Computed values

Crystal; System; Functional; Remark; ΔVL on adsorption with respect to the adsorbate-free substrate [eV]
hydroxylated monoclinic HfO2(-111), with 2.3 terminal OH and 2.3 bridging OH per nm²; intact adsorbed C2H2, coverage 0.76 per nm²; r²SCAN on r²SCAN+rVV10 geometries; a bond of the surface opens; 0.02